DFT results

Within hybrid DFT (HSE06), a substitutional Mg impurity at the Si site in 3C-silicon carbide (No. 216) (3C polytype, charge -1, spin 1/2, about C3v symmetry, nucleus: Mg with 4 C at 2.06 to 2.20 Å, part of the defect, 2.2 Å from the atom with the most spin) (remark: the isotropic part lacks core polarization) is found to have a principal ²⁵Mg hyperfine value (smallest in size) of 0.05 MHz, a principal ²⁵Mg hyperfine value (middle in size) of 9.96 MHz and a principal ²⁵Mg hyperfine value (largest in size) of 9.96 MHz. A substitutional Se impurity at the Te site in alpha-arsenic telluride (on the 4i site with 3 As neighbours at a mean 2.80 Å) was studied in r2SCAN+rVV10, where its distance from the Se atom to its nearest neighbour, As (charge 0) equals 2.53 Å and its displacement of the Se atom from the lattice site (charge 0) equals 0.23 Å. Within r2SCAN on HSE06 geometries, interstitial vanadium (V, which isn't a vacancy) in zinc-blende SiGe (F-43m) (an ordered alloy, charge +2, spin 3/2, about Td symmetry, nucleus: Si with 4 Ge at 2.39 to 2.40 Å, 4.62 Å from the atom with the most spin, mean of 12 alike) is found to have a net spin on the atom (in its Voronoi cell) of -0.003 electrons. Within RPBE, an ordered alloy with Fe substituting for 1 of 16 Mo atoms in Mo (molybdenum) (No. 229) (neutral Mo15Fe cell of symmetry Pm-3m, in tension along [100], other stresses relaxed) (remark: not checked against measurements; earlier instabilities weren't tested) is found to have an ideal tensile strength (first peak of the true stress) of 24.2 GPa, an engineering tensile strain at the peak stress of 12.5 % and a change in the ideal tensile strength from the pure host's of -11.7 %.